First-principles data

r²SCAN gives tetragonal Hf3TaNi12 (P4/mmm) a field gradient Vzz (Ta) of 7.33 ×10²¹ V/m², a field gradient's asymmetry (Ta) of 0.00, a quadrupole coupling size (Ta) of 562 MHz and a highest NQR line (Ta) of 120 MHz. r²SCAN gives Mg3CdS4 (P-43m) a mean electron effective mass of 0.27 electron masses. r²SCAN predicts that monoclinic Ag3F (P21/m) (remark: metallic, and in good metals electrons carry most of the heat) has a bulk over shear modulus of 4.60, a longitudinal sound speed of 3.56 km/s, a transverse sound speed of 1.46 km/s, a mean sound speed of 1.65 km/s, a Debye temperature of 197 K and a minimum lattice thermal conductivity of 0.58 W/(m K). r²SCAN gives orthorhombic Ni4Cu9Al11 (Cmmm) an electrons per atom (filled shells, Ni 3d) of 9.0, a band centre from the Fermi level (filled shells, Ni 3d) of -2.47 eV, an electrons per atom (filled shells, Cu 3d) of 9.7, a band centre from the Fermi level (filled shells, Cu 3d) of -3.89 eV, an electrons per atom (filled shells, Al 3p) of 2.5 and a band centre from the Fermi level (filled shells, Al 3p) of -4.39 eV.